Simulation summary

[HSE06 (partly with r2SCAN force constants) + T-matrix and Boltzmann transport] beta-Si₃N₄ (P6₃/m), magnesium dopant on a silicon site (MgSi), -2 charge state, 1 × 10²⁰ defects per cm³, excluding scattering by free carriers, isotropic average (remark: the same calculation in r2SCAN missed its lab check on dopants that give free carriers; the defect's scattering is probably a little low; this method makes the pure crystal's conductivity far too high): excess thermal resistivity at 300 K = 4.5 m K/kW